DFT results

crystal  space group  case  method  remark  result
Heusler VRu2Si  -  at 7.5 GPa  DFT-PBEsol  not the ground state; without LO-TO splitting  highest phonon wavenumber at q = 0 (without LO–TO splitting) 320 1/cm
SnGe3S8  P-4  -  DFT-PBEsol  -  directionally averaged long-wavelength refractive index 2.469; birefringence n∥ − n⊥ relative to the optic axis 0.074